We ran r²SCAN on r²SCAN+rVV10 geometries on a C atom (in C4F3; bonded to 2 C and F) of reacted hexafluorobutadiene (split into 3 × F (on La) and C4F3 (on La and O)) on hexagonal La₂O₃ with a bare (0001) surface (coverage 0.83 per nm²) (remark: other products may be lower; a little less sure, as it converged slowly) and found that its atoms-in-molecules (AIM) charge on C with the core vacancy present and its charge counted is -0.50 e and its extra electrons in the adsorbate's Bader volumes with the core hole relative to the ground state (overestimate of charge transfer) is 0.33. When a C atom (bonded to 3 C and Ru) of intact adsorbed Ru(EtCp)2 on bare (0001) face of beta-Si₃N₄ (coverage 0.67 per nm²) is calculated with r²SCAN on r²SCAN+rVV10 geometries (remark: the surface is metastable, as it has a lower form; partly dissociated, with a bond stretched by over 18%; less sure, as electrons probably drifted into a level that the hole pulls down), the atoms-in-molecules (AIM) charge on C with the core vacancy present and its charge counted is -1.20 e and the extra electrons in the adsorbate's Bader volumes with the core hole relative to the ground state (overestimate of charge transfer) is 0.38. We ran r²SCAN on r²SCAN+rVV10 geometries on a C atom (bonded to 3 H and C; C-C 1.49 Å) of intact adsorbed acetylacetone (enol) on hydroxyl-covered anatase TiO₂(001) with a terminal OH density of 4.7 × 10¹⁴ cm⁻² (coverage 0.78 per nm²) (remark: the real surface's full reconstruction is left out) and found that its atoms-in-molecules (AIM) charge on C in the ground state is 0.03 e, its atoms-in-molecules (AIM) charge on C with the core vacancy present and its charge counted is -1.13 e and its extra electrons in the adsorbate's Bader volumes with the core hole relative to the ground state (overestimate of charge transfer) is 0.09. When a C atom (in a molecule with no bond to the surface; bonded to 3 C) of intact adsorbed benzaldehyde on Si(100)-(2×1):H,OH with one of each on every dimer and all OH along the same edge of the row (coverage 0.85 per nm²) is calculated with r²SCAN on r²SCAN+rVV10 geometries (remark: the surface is metastable, as it has a lower form; at best metastable, as a reacted form is lower), the atoms-in-molecules (AIM) charge on C in the ground state is -0.06 e. When a C atom (bonded to 3 H and O; one of 3 alike) of intact adsorbed PO(OMe)3 on pristine Cu(111) (coverage 1.14 per nm²) is calculated with r²SCAN on r²SCAN+rVV10 geometries (remark: the hole is probably overscreened in this small cell), the atoms-in-molecules (AIM) charge on C with the core vacancy present and its charge counted is -0.67 e and the extra electrons in the adsorbate's Bader volumes with the core hole relative to the ground state (overestimate of charge transfer) is 0.51. We ran r²SCAN on r²SCAN+rVV10 geometries on a C atom (bonded to 3 H and N; 5.7 Å above the adsorbate-free surface's top heavy atom; one of 5 alike) of intact adsorbed HfCp(NMe2)3 on monoclinic HfO₂ (1̄11) surface after fluorination (18.3 × 10¹⁴ F atoms/cm²) (coverage 0.76 per nm²) (remark: the surface is metastable, as it has a lower form; a bond of the surface opens) and found that its atoms-in-molecules (AIM) charge on C in the ground state is 0.36 e, its atoms-in-molecules (AIM) charge on C with the core vacancy present and its charge counted is -0.76 e, its extra electrons in the adsorbate's Bader volumes with the core hole relative to the ground state (overestimate of charge transfer) is 0.09 and its initial-state C 1s CLS range over like atoms (max − min) is 0.67 eV. We ran r²SCAN on r²SCAN+rVV10 geometries on a C atom (bonded to O and 2 C, and to Mo of the surface; C-O 1.42 Å, C-C 1.47 to 1.51 Å, C-surface Mo 2.36 Å; one of 2 alike) of intact adsorbed Ru(acac)3 on pristine Mo(110) (coverage 0.65 per nm²) (remark: partly dissociated, with a bond stretched by over 18%; at best metastable, as a reacted form is lower) and found that its atoms-in-molecules (AIM) charge on C in the ground state is 0.27 e, its atoms-in-molecules (AIM) charge on C with the core vacancy present and its charge counted is -0.63 e and its extra electrons in the adsorbate's Bader volumes with the core hole relative to the ground state (overestimate of charge transfer) is 0.88. When a C atom (bonded to H and 2 C, and to 2 Ta of the surface) of intact adsorbed hexafluoroacetylacetone (enol) on bare Ta(110) (coverage 0.81 per nm²) is calculated with r²SCAN on r²SCAN+rVV10 geometries, the atoms-in-molecules (AIM) charge on C in the ground state is -0.43 e, the atoms-in-molecules (AIM) charge on C with the core vacancy present and its charge counted is -1.19 e and the extra electrons in the adsorbate's Bader volumes with the core hole relative to the ground state (overestimate of charge transfer) is 0.70.